{"formula": "wurtzite AlN", "case": "pair made of a vacant nitrogen site and a lithium dopant on an aluminum site, charge -2, spin 1/2, about Cs symmetry, nucleus: N with 4 Al at 1.88 to 1.92 Å, 1.92 Å from the atom with the most spin, mean of 2 alike", "xc": "r2SCAN on HSE06 geometries", "remark": "in a test radical the isotropic part was over 25% off the all-electron value", "isotropic ¹⁴N hyperfine coupling a [MHz]": 16.5, "axial ¹⁴N hyperfine coupling b (A∥ = a + 2b) [MHz]": 1.25}
{"formula": "h-BN", "case": "pair made of hydrogen in an interstitial position and a magnesium dopant on a boron site, at the measured lattice, charge -1, spin 1/2, about Cs symmetry, nucleus: N with 3 B at 1.45 to 1.51 Å and 1 Mg at 2.25 Å, 1.51 Å from the atom with the most spin", "xc": "DD-PBE0 on HSE06 geometries", "remark": "this charge is never the stable one", "isotropic ¹⁴N hyperfine coupling a [MHz]": 19.5, "axial ¹⁴N hyperfine coupling b (A∥ = a + 2b) [MHz]": 2.07, "net spin on the atom (in its Voronoi cell) [electrons]": 0.047}
{"formula": "sinoite (Si2N2O)", "case": "pair made of a boron dopant on a silicon site and an aluminum dopant on a silicon site, charge +1, spin 3/2, about C1 symmetry, nucleus: N with 1 B at 1.59 Å, 1 Si at 1.78 Å and 1 Al at 1.89 Å, with the most spin", "xc": "PBEsol on HSE06 geometries", "isotropic ¹⁴N hyperfine coupling a [MHz]": 5.92, "axial ¹⁴N hyperfine coupling b (A∥ = a + 2b) [MHz]": 10.5, "quadrupole coupling eQVzz/h of ¹⁴N [MHz]": 3.41, "net spin on the atom (in its Voronoi cell) [electrons]": 0.681}
{"formula": "wurtzite GaN", "sg": "P63mc, No. 186", "case": "pair made of a lithium dopant on a gallium site and an aluminum dopant on a gallium site, charge 0, spin 1, about C1 symmetry, nucleus: N with 3 Ga at 1.95 Å and 1 Li at 2.32 Å, with the most spin, mean of 2 alike", "xc": "PBEsol on HSE06 geometries", "isotropic ¹⁴N hyperfine coupling a [MHz]": 7.27, "axial ¹⁴N hyperfine coupling b (A∥ = a + 2b) [MHz]": 10.8, "quadrupole coupling eQVzz/h of ¹⁴N [MHz]": 1.59, "net spin on the atom (in its Voronoi cell) [electrons]": 0.488}